DFT results

Q: What does hybrid DFT (HSE06) give for ordered Zn1.5Cd0.5GaNO2 (P1, No. 1)?
A: The computed energy band gap is 2.19 eV.

Task: estimate the DFT (r2SCAN) result for CaRuO4 (I41/a, No. 88) (remark: not the ground state).
Answer: net spin moment 0.33 μB per atom

Q: What does HSE12s give for Ta2CuCo3Ni2 (Cmmm, No. 65)?
A: The atomic volume is 11.8 Å³/atom.

Q: What does BEEF-vdW give for Y2IrPd3 (R-3m, No. 166) (external pressure of 8 GPa)?
A: The DOS within ~0.2 eV of EF is 0.719 states/eV per atom.

Q: What does TASK give for CTe2 (P42/mnm, No. 136)?
A: The computed energy band gap is 1.97 eV.

Q: What does DFT (r2SCAN) give for Co4PtPd2Ni3 (P4mm, No. 99)?
A: The lowest q = 0 optical phonon frequency ν_opt (minus sign if imaginary) is 52.43 cm⁻¹.

Task: estimate the hybrid DFT (HSE06) result for Ba3SeO6 (R-3, No. 148).
Answer: E_form -2.11 eV/atom

Q: What does HSEsol give for LuCuZnAs2 (P3m1)?
A: The computed direct gap Eg,dir is 1.228 eV.

Q: What does DFT (PBEsol) give for tetragonal TlSe?
A: The lowest q = 0 optical phonon frequency ν_opt (minus sign if imaginary) is 15.50 cm⁻¹.

Q: What does DFT (r2SCAN) give for Pd4Zn3Ag2 (Immm, No. 71)?
A: The DOS within ~0.2 eV of EF is 0.270 states/eV per atom.

Task: estimate the rev-vdW-DF2 result for AgS2TaO7 (Cmcm, No. 63) (biaxially strained by -1.6% in the (100) plane).
Answer: atomic volume 13.6 Å³/atom

Task: estimate the SevenNet-0 (machine-learned potential) result for AgSn2Se3 (Immm).
Answer: Voigt–Reuss–Hill shear modulus 17.35 GPa, VRH Young's modulus 46.95 GPa, Voigt-Reuss-Hill Poisson ratio ν_VRH 0.353, polycrystalline longitudinal sound velocity 3.451 km/s, speed of sound (shear waves, polycrystal) 1.645 km/s and Debye temperature from elastic wave velocities 188.1 K

Task: estimate the WC result for Li4ZrS4 (I-42m, No. 121).
Answer: Debye temperature from elastic wave velocities 283.3 K

Task: estimate the DFT (LDA) result for Hf2Ti2IrCu (P4/mmm, No. 123) (biaxially strained by -3.6% in the (001) plane).
Answer: DOS within ~0.2 eV of EF 0.569 states/eV per atom, total energy per atom referenced to zero strain 30.36 meV per atom and mean in-plane stress (negative in compression) -8.327 GPa

Q: What does SevenNet-0 (machine-learned potential) give for Ba6Pd5O15 (R32)?
A: The single-crystal elastic constant C44 is 24.84 GPa, the Voigt-Reuss-Hill Poisson ratio ν_VRH is 0.338, the polycrystalline longitudinal sound velocity is 4.444 km/s, the speed of sound (shear waves, polycrystal) is 2.201 km/s and the Debye temperature from elastic wave velocities is 290.9 K.

Q: What does DFT (PBEsol) give for Ba2WO5 (Pnma, No. 62) (+0.75% [001]/[100] shear strain) (remark: doubtful)?
A: The me* is 1.17 m_e.